DFT results

Crystal, System, Theory, Remark, Workfunction [eV]
NbSe2, "sheet, two layers, turned 180°, Se over Nb", GGA-PBE, -, 5.5
tantalum disulfide, "2D sheet, bilayer, parallel stacking, S over S", optB88-vdW, -, 6.1
Al2PbGeI2, "sheet, two layers, parallel, I over Pb", LDA, doubtful, 4.0
HfSeTe, sheet, optB88-vdW, -, 5.0
titanium diselenide, "2D sheet, parallel-stacked bilayer with Se directly above non-interfacial Se", LDA, -, 5.6
carbon, "2D sheet, two stacked monolayers, same orientation, carbon over hollow sites", WC, -, 4.3
GeSb2Se4, "sheet, two layers, turned 180°, Se over Ge", GGA-PBE, doubtful, 5.6
niobium disulfide, "2D sheet, 2L, θ = 180°, S atop Nb", LDA, -, 6.3